Compound, Space group, Case, Method, Remark, Result
Sr-Ca-La compound Sr2Ca4La, P3m1, "(11-20) face, 7.8 Å thick layer", HSE06, doubtful: it includes the strain energy of another functional's geometry, surface energy per unit area 0.45 J/m^2
Sc4CSe3, Cmmm, "vanadium dopant on a Sc site (12-fold site), 1 of 16 replaced", r2SCAN, -, mean density of states in a window of roughly ±0.4 eV centred on E_F 0.348 states/eV per atom; spin polarization near E_F -0.09 %; total magnetization of the cell 1.965 μ_B; maximum spin magnetic moment on a single atom 1.965 μ_B
IrPt2, -, "(10-10) film, about 12 Å thick ({211} on the underlying cubic axes), with Pd for the outermost Pt", r2SCAN, -, calculated electronic band gap 0.00 eV
palladium tin silicide (Pd5SnSi), P4/mmm, "neutral Sn vacancy (V_Sn), 28-atom supercell, elemental reference states", SCAN+rVV10, doubtful: it includes the strain energy of another functional's geometry, energy of formation 3.61 eV
Ba2SeTe, Pmmn, -, r2SCAN, -, heat of formation -2.24 eV per atom
Ir-Co-Ag compound IrCo2Ag, R-3m, "(11-20) face, 5.3 Å thick layer", PBEsol, -, work function φ 4.65 eV
iridium boride (Ir2B3), P63/mmc, -, PET-OMat-S (machine-learned potential), -, heat of formation -0.12 eV per atom
NaCoNi2O6, C2/m, -, HSE06, -, unit-cell parameter a 4.792 Å; lattice constant b 8.289 Å; lattice parameter c 5.890 Å